LiAuF4 (P21/c)
functional: r2SCAN+rVV10
magnetic moment: 0.0 μB/atom

LiCaHg (Pnma)
functional: r2SCAN meta-GGA
magnetic moment: 0.0 μB/atom

PdAl₂S₄ (I4/m)
functional: r2SCAN+rVV10
magnetic moment: 0.0 μB/atom

PbNbTe₂ (P6̄m2)
functional: r2SCAN+rVV10
remark: the magnetic order is undecided
magnetic moment: 0.1 μB/atom

Ra2Mg (I4/mmm)
functional: r2SCAN meta-GGA
magnetic moment: 0.0 μB/atom

Ta₂MoBC₂ (Cmcm)
functional: DFT (PBEsol)
magnetic moment: 0.0 μB/atom

BaCuH (P4/nmm)
functional: r2SCAN+rVV10
magnetic moment: 0.0 μB/atom

Hf2IrCuSn2 (I-42d)
functional: r2SCAN meta-GGA
magnetic moment: 0.0 μB/atom

antiperovskite Ti₃TlN
functional: r2SCAN+rVV10
magnetic moment: 0.0 μB/atom

FeGeSe₂ (Pmn2₁)
functional: r2SCAN meta-GGA
magnetic moment: 0.0 μB/atom

Zr₂Tc (I4/mmm)
functional: r2SCAN meta-GGA
remark: the magnetic order is undecided
magnetic moment: 0.0 μB/atom

Ca2(O2)F2 (P-3m1)
functional: r2SCAN meta-GGA
magnetic moment: 0.0 μB/atom

Nb₁₂SnGe₃ (Fm3̄)
functional: r2SCAN meta-GGA
magnetic moment: 0.0 μB/atom

Na2SbO(PO4) (P4/nmm)
functional: r2SCAN meta-GGA
magnetic moment: 0.0 μB/atom

LiCuSn (P6₃/mmc)
functional: DFT (PBEsol)
magnetic moment: 0.0 μB/atom

LiSn₃ (Cmce)
functional: r2SCAN meta-GGA
magnetic moment: 0.0 μB/atom

Nb2O5 (Cm)
functional: DFT (PBEsol)
magnetic moment: 0.0 μB/atom

Lu₃Nb₂C₅ (R3̄m)
functional: r2SCAN meta-GGA
magnetic moment: 0.0 μB/atom

CdSeO3 (R-3)
functional: r2SCAN+rVV10
magnetic moment: 0.0 μB/atom

CaPt (Cmcm)
functional: r2SCAN meta-GGA
magnetic moment: 0.0 μB/atom

RbTl(SeO₄)₂ (P321)
functional: r2SCAN meta-GGA
magnetic moment: 0.0 μB/atom

Na₂ZnSiTe₄ (I4̄)
functional: r2SCAN+rVV10
magnetic moment: 0.0 μB/atom

CaCl2-type CaBr₂
functional: r2SCAN meta-GGA
magnetic moment: 0.0 μB/atom

Rb₂BeSiO₄ (F4̄3m)
functional: r2SCAN meta-GGA
magnetic moment: 0.0 μB/atom